First-principles data

compound  symmetry  functional  remark  energy of formation [eV per atom]  lab value
Na2MnI6  Fm-3m  SevenNet-l3i5 (machine-learned potential)  -  -0.7  -
Cu$_3$S$_2$Se  #160  r2SCAN+SOC  -  -0.2  -
InGa$_3$Al$_4$Sb$_8$  #160  DFT-r2SCAN  -  -0.2  -
MgBeZn$_4$Se$_6$  #156  DFT-PBEsol  -  -0.7  -
TaMoFe$_4$  #164  DFT-r2SCAN  doubtful: it includes the strain energy of another functional's geometry  0.1  -
Sr$_4$PdAu$_3$  #25  DFT-HSE06  doubtful: it includes the strain energy of another functional's geometry  -0.7  -
NbW$_2$S$_6$  #8  rVV10  -  -1.0  -
NaAgMnH$_6$  #216  DFT-PBEsol  -  0.1  -
MnCu$_2$Ga  #216  RPA@PBEsol  doubtful: it includes the strain energy of another functional's geometry  -0.1  -
Ta3Pt5  Cmmm  DFT-HSE06  doubtful: it includes the strain energy of another functional's geometry  -0.7  -
Cu2ZrS3  P21/m  DFT-r2SCAN  doubtful: it includes the strain energy of another functional's geometry  -1.0  -
Ca$_8$Cu  #225  PET-OMat-S (machine-learned potential)  -  0.0  -
SiPd$_2$  #139  AM05  doubtful: it includes the strain energy of another functional's geometry  -0.6  SiPd2 (P-62m): formation enthalpy -240 kJ/mol (298 K)
CuSiP$_2$  #122  DFT-PBEsol  -  -0.1  -
Pb$_3$GeSe$_4$  #166  mBEEF  doubtful: it includes the strain energy of another functional's geometry  -0.4  -
RhCu$_3$Al$_3$  #160  AM05  doubtful: it includes the strain energy of another functional's geometry  -0.2  -
Ga$_2$Au$_2$Sn  #156  DFT-PBEsol  -  -0.1  -
BiFeO3  R3c  DFT-r2SCAN  not the ground state; doubtful: it includes the strain energy of another functional's geometry  -1.3  -
RhAg$_7$  #225  vdW-DF2  doubtful: it includes the strain energy of another functional's geometry  0.2  -
AgZn$_2$GaS$_2$Se$_2$  #8  DFT-r2SCAN  -  -0.7  -
Ba$_3$GaAlSn$_2$  #44  DFT-PBEsol  -  -0.6  -
VMoPd$_{10}$  #12  BEEF-vdW  -  -0.1  -
Sn6NO  R-3  vdW-DF-cx  doubtful: it includes the strain energy of another functional's geometry  0.0  -
Nb3WPt4Si4  Pm  MS0  doubtful: it includes the strain energy of another functional's geometry  -0.7  -